Si: silicon with 5 H added, structure 2e5363
functional: our DFT code (PBEsol)
E − E_initial: -0.18 eV

BaO₄Sn₃ (P6̄2c, #190)
functional: HSE06
calculated minimum vertical gap between the valence and conduction bands: 2.57 eV

CdTe (dopant: P, doping density: 10^17.2/cm³, growth: 1000 °C at anion share 0.5)
functional: HSE (33% exact exchange) defect energies in mass action
log10 of the hole concentration in cm⁻³: 17.25
log10 of the compensating charge density in e/cm³: 14.42
chemical-potential supersaturation: -0.593 eV

KLi₂Sb (P6₃/mmc, #194)
functional: r²SCAN
average volume per atom: 28.5 Å^3/atom

CHgTa₂ (P6₃/mmc, #194)
functional: r2SCAN+rVV10
density: 15.65 g cm⁻³
energy relative to competing phases: 108 meV per atom
cohesive energy per atom: 6.71 eV atom⁻¹
Fermi-level density of states: 0.30 per eV per atom

C in Al12Ga24N36
functional: VASP (PBE+U)
trap energy ET − EV: 1.136 eV
nonradiative hole capture barrier: 0.326 eV
log10(h⁺ capture coeff.): -8.11 cm³/s
photoluminescence energy: 2.42 eV

Th2TlC2Te2 (C2/m), (001) surface
functional: r2SCAN+rVV10
surface energy γ: 0.31 J/m2

HMoO₅Rb₃ (C2, #5)
functional: r²SCAN
energy relative to competing phases: 11 meV per atom
cohesive energy per atom: 4.45 eV atom⁻¹

GaLaMg (P6̄2m, #189), (0001) slab
functional: r2SCAN+rVV10
surface energy γ: 1.30 J/m2

BiCuTe2 (P3m1)
functional: HSE06
calculated energy band gap: 1.04 eV

Pb(AsF6)F3 (C2/c)
functional: G₀W₀@r2SCAN
one-shot GW band gap: 4.01 eV

HfO₆Rb₂Te (Fm3̄m, #225)
functional: r²SCAN
net magnetization: 0.00 μB per atom